Calculated properties

compound	symmetry	system	method	result
SnMnCu2O4	P2/m	-	r²SCAN+U	bulk elastic modulus 135 GPa
ThCe3CaBa3As8	R-3m	temperature: 600, bands: hse06, carriers: holes, doping: 19	strained cells' stresses (r²SCAN+rVV10)	longitudinal elastic constant supplied to AMSET 106 GPa
PtIrP4	P2_1/c	-	r2SCAN	G 133 GPa; modulus of elasticity in tension 325 GPa
Zn3Li2Ge3P4S4	P-4	-	HSE06	volume per atom 20.1 Å³ per atom
SnPbAg6Ge6Si2P12	Cm	-	r2SCAN	crystallographic density Dx 5.38 g/cc; E_hull (compound itself excluded from the hull) -1 meV per atom; energy of cohesion 3.54 eV/atom
Al4RuMo2B2	Pmmn	-	r2SCAN	G 146 GPa; modulus of elasticity in tension 355 GPa
Ta7O19B	Pm	-	r2SCAN	net magnetization 0.00 Bohr magnetons per atom
Sr3Ir2O8	P21/m	-	r2SCAN	heat of formation -1.91 eV/atom
Ru2GdSb	Fm-3m	-	r2SCAN	volume per atom 17.8 Å³ per atom
Os3Mn	P6_3/mmc	-	Meep, on r²SCAN	polarization extinction ratio (PER) of the wire grid at 365 nm 42.8 dB; wire-grid transmittance T at λ = 365 nm 67 %
CuPbOSe	P4/nmm	-	r2SCAN	volume per atom 20.2 Å³ per atom
Sn7AgPd6Mg6Li7	R3	wavelength: 633, thickness: 10	r²SCAN+rVV10, for the best-conducting or the mean polarisation	lowest plasmon energy ħω_p (highest-conductivity or averaged polarization) 2.11 eV